Simulation summary

r2SCAN + Boltzmann transport run on CsCl-type NiAl(110) with one surface Al vacancy per cell, cell cross-section parallel to the surface: 93 Å² (remark: this method missed its lab check on pure metals) finished: diffuseness 1 - p of electron scattering (share of drift momentum lost, 0 if specular) = 0.498, added resistivity times thickness per surface of a thick film (averaged over current directions) = 6.90 μΩ cm nm, added resistivity times thickness per surface of a thick film (current along [001]) = 5.35 μΩ cm nm, added resistivity times thickness per surface of a thick film (current along [1-10]) = 8.44 μΩ cm nm, diffuse-scattering cross-section per defect = 27.2 Å², rise in resistivity times thickness over the clean surface's, scaled to one defect per nm² = 3.77 μΩ cm nm
r2SCAN + Boltzmann transport run on Al-adsorbed fcc Ir(100), 1 Al atom per simulation cell, cell cross-section parallel to the surface: 118 Å² (remark: this method missed its lab check) finished: diffuseness 1 - p of electron scattering (share of drift momentum lost, 0 if specular) = 0.385, added resistivity times thickness per surface of a thick film = 2.85 μΩ cm nm, diffuse-scattering cross-section per defect = 14.0 Å², rise in resistivity times thickness over the clean surface's, scaled to one defect per nm² = 1.04 μΩ cm nm
PBEsol + Boltzmann transport run on L10 TiAl(111) roughened by 0.5 monolayer of its own atoms on random lattice sites, mean value from 2 model surfaces, 111 Å² per periodic surface cell (remark: the same calculation in r2SCAN missed its lab check on pure metals; a lower electronic state was found but not used) finished: diffuseness 1 - p of electron scattering (share of drift momentum lost, 0 if specular) = 0.884, added resistivity times thickness per surface of a thick film (averaged over current directions) = 15.70 μΩ cm nm, added resistivity times thickness per surface of a thick film (current along [1-10]) = 12.55 μΩ cm nm, added resistivity times thickness per surface of a thick film (current along [11-2]) = 18.86 μΩ cm nm
r2SCAN + Boltzmann transport run on bcc Mo(110) roughened by 0.75 monolayer of its own atoms on random lattice sites, mean value from 2 model surfaces, 112 Å² per periodic surface cell (remark: this method missed its lab check) finished: diffuseness 1 - p of electron scattering (share of drift momentum lost, 0 if specular) = 0.672, added resistivity times thickness per surface of a thick film (averaged over current directions) = 7.09 μΩ cm nm, added resistivity times thickness per surface of a thick film (current along [001]) = 8.41 μΩ cm nm, added resistivity times thickness per surface of a thick film (current along [1-10]) = 5.76 μΩ cm nm
PBEsol + Boltzmann transport run on fcc Rh(111) with 4.0 Cl atoms per nm², deposited at random and annealed, mean of 2 samples, 100 Å² surface cell (remark: the same calculation in r2SCAN missed its lab check) finished: diffuseness 1 - p of electron scattering (share of drift momentum lost, 0 if specular) = 0.897, added resistivity times thickness per surface of a thick film = 4.68 μΩ cm nm
LAK + Boltzmann transport run on P21/m AuAl(010) with 8.1 O atoms per nm², deposited at random and annealed, mean of 2 samples, 160 Å² surface cell, cell with β = 92° (remark: the same calculation in r2SCAN missed its lab check on pure metals; a wider cell would probably scatter more) finished: diffuseness 1 - p of electron scattering (share of drift momentum lost, 0 if specular) = 0.707, added resistivity times thickness per surface of a thick film (averaged over current directions) = 14.41 μΩ cm nm, added resistivity times thickness per surface of a thick film (current along [100]) = 19.07 μΩ cm nm, added resistivity times thickness per surface of a thick film (current perpendicular to [100]) = 9.76 μΩ cm nm
r2SCAN + Boltzmann transport run on bcc W(100) after random deposition of 8.1 N atoms/nm² and subsequent annealing, mean value from 2 model surfaces, 161 Å² per periodic surface cell (remark: this method missed its lab check; the bare face reconstructs in this cell) finished: diffuseness 1 - p of electron scattering (share of drift momentum lost, 0 if specular) = 0.821, added resistivity times thickness per surface of a thick film = 15.98 μΩ cm nm
PBEsol + Boltzmann transport run on F-covered fcc Cu(111), 7.9 F atoms nm⁻², random deposition followed by annealing, mean value from 2 model surfaces, 89 Å² per periodic surface cell (remark: the same calculation in r2SCAN missed its lab check) finished: diffuseness 1 - p of electron scattering (share of drift momentum lost, 0 if specular) = 0.567, added resistivity times thickness per surface of a thick film = 6.55 μΩ cm nm